We ran r2SCAN meta-GGA on a neutral Se vacancy (site 2 of 2) in MgCd4Se2Te3 in Cm (30-atom cell, from the pure elements) and found that its formation energy is 3.23 eV.
We ran r2SCAN meta-GGA on an Au substitutional on Ni (next to 1 Ge, 3 Si and 4 Ti) in Ti₂Ni₂GeSi in R3m (substitution level 1/8) and found that its lattice constant a is 3.985 Å, its lattice constant c is 19.53 Å, its mean distance from the doped site to its 8 nearest neighbours is 2.554 Å and its change in volume per atom is 3.086 %.